Computed values

## RbNiAsF$_6$ [P3]
r2SCAN+U results
abs(C$_Q$) for Ni: 3.75 MHz
highest zero-field quadrupole resonance frequency of the Ni nuclei: 1.88 MHz
EFG tensor eigenvalue V$_{zz}$ for As: -9.99 ×10²¹ V/m²
As quadrupolar asymmetry parameter η$_Q$: 0.00
abs(C$_Q$) for As: 75.1 MHz
highest zero-field quadrupole resonance frequency of the As nuclei: 37.5 MHz

## Pd$_2$InGa [P6$_3$/mmc]
DFT (r2SCAN) results
abs(C$_Q$) for In: 53.2 MHz
highest zero-field quadrupole resonance frequency of the In nuclei: 8.87 MHz
EFG tensor eigenvalue V$_{zz}$ for Ga: 10.6 ×10²¹ V/m²
Ga quadrupolar asymmetry parameter η$_Q$: 0.00
abs(C$_Q$) for Ga: 43.9 MHz
highest zero-field quadrupole resonance frequency of the Ga nuclei: 21.9 MHz